Q: What does PBEsol on r2SCAN geometries give for substitutional Ge on the C site at the (4,2) single Shockley stacking fault on the (0001) plane in hexagonal carborundum (SiC) (space group P6₃mc, #186) (6H polytype, Zhdanov numbers counted towards the Si face, charge 0) (remark: not checked against measurements)?
A: The ΔE_seg (site adjacent to the fault plane, nearest position, negative = segregation favored) is 0.009 eV and the segregation energy at the lowest-energy site near the fault (negative = bound) is 0.006 eV.

Task: estimate the RPBE on r2SCAN geometries result for ruthenium replacing copper at the intrinsic stacking fault on the (111) plane in cubic copper (Cu) (space group Fm3̄m, #225) (remark: not checked against measurements).
Answer: ΔE_seg (site adjacent to the fault plane, nearest position, negative = segregation favored) 0.037 eV and segregation energy at the lowest-energy site near the fault (negative = bound) -0.009 eV